Simulation summary

According to GGA-PBE, the barium titanium tin oxide Ba2TiSnO6 [P4/mmm] (uniaxially strained by -2.4% along [001]) has an average electron effective mass of 0.39 m0.

At the GGA-PBEsol level, the magnesium zinc oxide Mg4Zn3O7 [R-3m] (uniaxially strained by +2.25% along [0001]) shows an average electron effective mass of 0.28 m0.

At the PBE+D3(BJ) level, ordered W0.75Mo0.25Se2 [Pmm2] (under biaxial strain of +3% in the (010) plane) shows an average electron effective mass of 0.58 m0.

According to PBEsol+U, the sodium lanthanum zirconium oxide NaLaZr2O6 [P4/mmm] (remark: doubtful) has an average electron effective mass of 0.57 m0.

According to GGA-PBEsol, ordered Hf0.5Ti0.5O2 [P21/c] (+6.75% shear deformation between [001] and [010]) has an average electron effective mass of 1.04 m0.

At the GGA-PBEsol level, ordered Si0.5Ge0.5O2 [P21/c] shows an average electron effective mass of 0.36 m0.

At the GGA-PBE level, Ge1 O6 Si2 [C2] shows an average electron effective mass of 0.55 m0.

According to AM05, O6 Si2 Zr1 [C2] (at the lattice parameters of GeSi2O6) (remark: doubtful) has an average electron effective mass of 0.75 m0.